First-principles data

Nd2TeO6 (#19) by r²SCAN => elastic stiffness C44 49.9 GPa, elastic stiffness C55 59.6 GPa, elastic stiffness C66 70.5 GPa
La2Ir4SnSi3 (#115) by r²SCAN => unscreened Drude plasma frequency ħω_p 3.77 eV, lowest principal unscreened plasma frequency 2.27 eV, lowest bulk plasmon energy 16.30 eV, total solar absorptance of an opaque surface 46 %, visible transmittance T_vis at a film thickness of 10 nm 29 %, energy width ΔE of the hyperbolic window 0.10 eV